Calculated properties

Crystal; Space group; Case; Functional; Remark; Result
ordered Mg0.25Cd0.75S; P-43m, cubic; V_S defect, at the chemical potential limit most favorable to the defect; r2SCAN+rVV10 with HSE06 band edges; -; "formation energy at the VBM for charge state +2 -1.01 eV; formation energy at the VBM for charge state +1 0.74 eV; formation energy at the VBM for charge state 0 1.57 eV; formation energy at the VBM for charge state -1 4.59 eV; formation energy at the VBM for charge state -2 7.83 eV"
Sr3AlSb3; Cmce; Sb vacancy, site 16g at 0.16 0.21 0.62; HSE06 hybrid DFT; further charges may be stable; "ε(2+/1+) − E_v 0.19 eV; E_c − ε(2+/1+) 0.84 eV"
europium iridium aluminum silicide (EuIrAl4Si2); P4/mmm, tetragonal; (102) slab, Al-terminated, with Si beneath; r2SCAN meta-GGA; -; outward displacement of the outermost Al atoms relative to the slab centre -0.27 angstrom
potassium sodium indium antimonide (K2NaInSb2); Cmce, orthorhombic; (010) slab, K-terminated, with Sb beneath; r2SCAN+rVV10; -; mean of the two principal surface stresses (tension positive) 0.3 N/m